YOF(0001) with a Bi2Ir2O7(111) overlayer / r2SCAN+rVV10 (remark: this method failed a lab check: work of separation) / work of separation: 1.22 J/m²
P-1 HfZrO4(001) [baddeleyite (001)] on P21/c La2Si2O7(011) / r2SCAN+rVV10 with HSE06 band edges / valence offset (film less substrate): -0.71 eV / conduction offset (film less substrate): -2.29 eV
NiRe/a-HfSiO4 / r2SCAN with HSE06 band edges (remark: a learned potential made the glass; doubtful) / hole barrier: 4.302 eV
Be3Os/a-ZrO2 / DFT-r2SCAN (remark: a learned potential made the glass) / work function of the parted electrode: 3.985 eV / unrelaxed work of separation: 3.833 J/m²
YIn3 contact on 4H-SiC(000-1) / DFT-r2SCAN / interface energy: 1.56 J/m²
MnTe(10-12) with a Sn(110) overlayer / r2SCAN+rVV10 with HSE06 band edges (remark: this method failed a lab check: a barrier's change between two metals on one substrate) / electron barrier: 0.74 eV / hole barrier: 0.32 eV
amorphous La0.6Mg0.4O1.3 on 4H-SiC / r2SCAN with hybrid band edges (remark: a learned potential made the glass) / hole barrier: 2.059 eV
ZnAs2(100) with a CoSi2(110) overlayer / r2SCAN+rVV10 / shortest distance across: 2.28 Å / interface dipole: 0.74 eV
MgCO3(10−14) (calcite structure)/Cu(001) interface / r2SCAN+rVV10 with HSE06 band edges / electron barrier: 2.58 eV
cubic CdSe(110)/Cu2SiSe3(010) junction / r2SCAN+rVV10 with HSE06 band edges / valence offset (film less substrate): -0.95 eV / conduction offset (film less substrate): -0.98 eV
Sr contact on InAlP2(110) / r2SCAN with HSE06 band edges (remark: this method failed a lab check: a barrier's change between two contacts on one III–V crystal; this method failed a lab check: a barrier's change between two nitrides or other such compounds on Si or Ge) / electron barrier: 1.16 eV / hole barrier: 1.08 eV
Cu2ZnSnS4(100) with a NiGe(001) overlayer / r2SCAN+rVV10 / shortest distance across: 2.21 Å / interface dipole: -0.52 eV
β-Ga1.75In0.25O3/β-AlGa0.5In0.5O3 heterojunction, pseudomorphic on β-Ga1.75In0.25O3(−201) / a dielectric-dependent hybrid with spin–orbit coupling (remark: this method failed a lab check: barrier for holes) / hole barrier from the first layer into the second: -0.009 eV
AlP(110) with a BaCu2O2(001) overlayer / r2SCAN+rVV10 / work of separation: 1.25 J/m² / shortest distance across: 1.75 Å / interface dipole: -1.90 eV
BaAu2P4(001) with a V3S(100) overlayer / r2SCAN+rVV10 / shortest distance across: 2.27 Å
InGaSb2(100) [zincblende (110)]/GaAs(110) junction / r2SCAN+rVV10 with HSE06 band edges / valence offset (film less substrate): 0.10 eV / conduction offset (film less substrate): -1.09 eV